Computed values

O-vacancy defect near the interface of an amorphous SiO2 film on amorphous InGaZnO4 (1.6 Å deep in a-SiO2, measured from interface 1) was studied in TASK (remark: one site in one model; one charge is only metastable; a nearby site is lower; a lower state of another sort isn't counted; the same calculation in HSE06 missed its lab check), where its thermodynamic charge-state transition energy (+2/+1) measured from the valence band top of amorphous InGaZnO4 equals 3.67 eV.

a single oxygen vacancy with an added NH unit near the amorphous Al2O3/amorphous InGaZnO4 heterointerface (2.0 Å deep in a-Al2O3, measured from interface 1) was studied in TASK (remark: one site in one model; a metastable level in HSE06; the glass itself may hold the carrier; the same calculation in HSE06 missed its lab check), where its thermodynamic charge-state transition energy (+1/0) measured from the valence band top of amorphous InGaZnO4 equals 0.28 eV.